Calculated properties

Within OFR2, the iron carbide Fe2C [I4/mcm, tetragonal] is found to have a N(E) within ~0.2 eV of EF of 0.647 states/eV per atom, a spin polarization near the Fermi level of -45.82 % and a highest spin moment of any atom of 2.036 μB.